1. Na3Ba3PBi2 (space group P-62m): MACE-MPA-0 (machine-learned potential) cell volume per atom 34.5 Å3/atom
2. GdMg6Ca (space group P-6m2): DFT-PBEsol cell volume per atom 25.5 Å3/atom
3. Al2GeSe (space group I-42d): DFT-PBEsol cell volume per atom 23.8 Å3/atom
4. InNiNb4C2 (space group P-6m2): MACE-MPA-0 (machine-learned potential) cell volume per atom 14.9 Å3/atom
5. Pd4CoFe (space group P4/mmm): DFT-PBEsol cell volume per atom 13.5 Å3/atom
6. LiRhS2 (space group P-3m1): MACE-MPA-0 (machine-learned potential) cell volume per atom 16.2 Å3/atom
7. In3SbTe2 (space group Immm): MACE-MPA-0 (machine-learned potential) cell volume per atom 30.0 Å3/atom
8. Ca3Zn2Cd2 (space group Immm): PET-MAD-S 1.6 (machine-learned potential) cell volume per atom 25.9 Å3/atom
9. SrB2C2 (space group I4/mcm): GAM cell volume per atom 12.0 Å3/atom
10. AuHg3Pt4Zr (space group Fmm2): DFT-PBEsol cell volume per atom 17.4 Å3/atom
11. Hf2SnS6 (space group P-31m): rVV10 cell volume per atom 23.3 Å3/atom
12. AlCo3Rh3Ta (space group Amm2): MACE-MPA-0 (machine-learned potential) cell volume per atom 13.4 Å3/atom
13. Co6Fe5Si (space group Immm): PET-OMat-S (machine-learned potential) cell volume per atom 11.4 Å3/atom
14. Ag3Rh2Mg4 (space group P-3m1): DFT-PBEsol cell volume per atom 16.0 Å3/atom
15. ordered Al0.5In0.5P0.25As0.25Sb0.5 (space group Amm2): DFT-PBEsol cell volume per atom 27.7 Å3/atom
16. ordered Ag2Zn0.5Cd0.5GeSe3Te (space group Pm): DFT-PBEsol cell volume per atom 26.4 Å3/atom